La4P3Sb (space group Pmmm, No. 47) | BEEF-vdW | computed gap between filled and empty levels 0.000 eV
CrOCl (chromium(III) oxychloride) (space group Pmmn, No. 59), 2D form, 1-layer slab | rev-vdW-DF2 | cleavage energy 0.22 J/m2
CuZn2GaTe4 (space group I-42m, No. 121), Bi(Te) center, sublattice concentration 1/16 | PET-OMAD-S (machine-learned potential) | substitution energy 1.38 eV
BaMnS2O8 (space group P321), neutral O vacancy (4-fold site), 36-atom cell | r2SCAN-L | net spin moment of the cell 15 μB | largest spin moment on one atom 4.580 μB
TaNbCo3Cu (space group R3m, No. 160), Hf(Ta) center, sublattice concentration 1/4 | vdW-DF3-opt1 (remark: doubtful: it includes the strain energy of another functional's geometry) | substitution energy -0.54 eV
LaFeCN (100) (space group P4/nmm, No. 129), 7.2 Å thin film | r2SCAN+rVV10 | surface energy 2.07 J/m2
Sr6GeO8 (space group Fm-3m, No. 225), In(Sr) center, with 16.7% indium | r2SCAN+D3(BJ)-ATM | computed widest gap near the Fermi level 1.441 eV | computed gap between filled and empty levels 0.000 eV
HfPdCu (space group I4mm, No. 107) | PET-OMat-S (machine-learned potential) | lowest optical phonon at the zone centre (negative if imaginary) 134.4 cm⁻¹